Compound  Space group  Case  Theory  Density of states within about 0.4 eV of the Fermi energy [states/eV per atom]
MgScNi intermetallic  P31m, trigonal  Co replacing Ni (9-fold site), 1 in 9  HSE06  0.609
tin germanide (SnGe3)  R-3m, rhombohedral  -  LAK  0.055
NiCu2In intermetallic  P4/mmm, tetragonal  -  HSE03  0.358
Nb3MoCo8 intermetallic  Cm, monoclinic  neutral Nb on the Co site (site 6 of 6), 36-atom cell  SOGGA  1.412